Simulation summary

At the derived from AMSET without the carriers' screening of phonons (r2SCAN's bands fitted to HSE06's, with spin-orbit coupling), and from the phonons' Boltzmann equation (r2SCAN) level, tetragonal Cu2MgGeTe4 (I-42m, tetragonal) (temperature: 300) shows a peak figure of merit with holes at 900 K for the lattice scaled from 300 K of 1.32.

At the derived from AMSET without the carriers' screening of phonons (r2SCAN's bands fitted to HSE06's, with spin-orbit coupling), and from the phonons' Boltzmann equation (r2SCAN) level, monoclinic Y2Bi2O7 (P21, monoclinic) shows a peak figure of merit with holes at 900 K for the lattice scaled from 300 K of 0.020.

At the derived from AMSET without the carriers' screening of phonons (r2SCAN's bands fitted to HSE06's, with spin-orbit coupling), and from the phonons' Boltzmann equation (r2SCAN) level, cubic La3Ag3Bi4 (I-43d, cubic) (temperature: 300) shows a peak figure of merit with holes at 900 K for the lattice scaled from 300 K of 2.43.

According to derived from AMSET without the carriers' screening of phonons (r2SCAN's bands fitted to HSE06's, with spin-orbit coupling), and from the phonons' Boltzmann equation (r2SCAN), monoclinic Zn3TeS2 (Cc, monoclinic) has a peak figure of merit with holes at 900 K for the lattice scaled from 300 K of 0.17.

At the derived from AMSET without the carriers' screening of phonons (r2SCAN's bands fitted to HSE06's, with spin-orbit coupling), and from the phonons' Boltzmann equation (r2SCAN) level, orthorhombic Mg2HgTe3 (Fdd2, orthorhombic) (temperature: 300) shows a peak figure of merit with holes at 900 K for the lattice scaled from 300 K of 1.32.

At the derived from AMSET without the carriers' screening of phonons (r2SCAN's bands fitted to HSE06's, with spin-orbit coupling), and from the phonons' Boltzmann equation (r2SCAN) level, ZrRuTe (F-43m) (temperature: 300) shows a peak figure of merit with holes at 900 K for the lattice scaled from 300 K of 0.92.

According to derived from AMSET without the carriers' screening of phonons (r2SCAN's bands fitted to HSE06's, with spin-orbit coupling), and from the phonons' Boltzmann equation (r2SCAN), tetragonal AgCuMgGeTe4 (I-4, tetragonal) (temperature: 300) has a peak figure of merit with holes at 900 K for the lattice scaled from 300 K of 1.90.

At the derived from AMSET without the carriers' screening of phonons (r2SCAN's bands fitted to HSE06's, with spin-orbit coupling), and from the phonons' Boltzmann equation (r2SCAN) level, cubic LiTiIrSi (F-43m, cubic) (temperature: 300) shows a peak figure of merit with holes at 900 K for the lattice scaled from 300 K of 0.79.

At the derived from AMSET without the carriers' screening of phonons (r2SCAN's bands fitted to HSE06's, with spin-orbit coupling), and from the phonons' Boltzmann equation (r2SCAN+rVV10) level, orthorhombic AgInTe2 (Pna21, orthorhombic) (temperature: 900, bands: hse06, carriers: holes, doping: 19) shows a peak figure of merit with holes at 900 K for the lattice scaled from 300 K of 1.79.

According to derived from AMSET without the carriers' screening of phonons (r2SCAN's bands fitted to HSE06's, with spin-orbit coupling), and from the phonons' Boltzmann equation (r2SCAN+rVV10), tetragonal Ag3AuIn2Ga2Te8 (P-4, tetragonal) has a peak figure of merit with holes at 900 K for the lattice scaled from 300 K of 3.50.

At the derived from AMSET without the carriers' screening of phonons (r2SCAN's bands fitted to HSE06's, with spin-orbit coupling), and from the phonons' Boltzmann equation (r2SCAN) level, cubic WFeGe (F-43m, cubic) (temperature: 300) shows a peak figure of merit with holes at 900 K for the lattice scaled from 300 K of 0.93.

According to derived from AMSET without the carriers' screening of phonons (r2SCAN's bands fitted to HSE06's, with spin-orbit coupling), and from the phonons' Boltzmann equation (r2SCAN), monoclinic ZnSnO2 (C2/m, monoclinic) has a peak figure of merit with holes at 900 K for the lattice scaled from 300 K of 0.36.

According to derived from AMSET without the carriers' screening of phonons (r2SCAN's bands fitted to HSE06's, with spin-orbit coupling), and from the phonons' Boltzmann equation (r2SCAN+rVV10), orthorhombic Y3AlTe4Se2 (Cmc21, orthorhombic) (temperature: 900, bands: hse06, carriers: holes, doping: 19) has a peak figure of merit with holes at 900 K for the lattice scaled from 300 K of 0.63.

According to derived from AMSET without the carriers' screening of phonons (r2SCAN's bands fitted to HSE06's, with spin-orbit coupling), and from the phonons' Boltzmann equation (r2SCAN+rVV10), monoclinic Ag2ZnGeTe4 (Pc, monoclinic) (temperature: 900, bands: hse06, carriers: holes, doping: 19) has a peak figure of merit with holes at 900 K for the lattice scaled from 300 K of 2.47.